First-principles data

Within PBEsol, V5Mg (Cmmm) is found to have a theoretical Eg of 0.00 eV.
BaP (P6̄m2) was studied in HSE06, where its theoretical Eg equals 1.18 eV.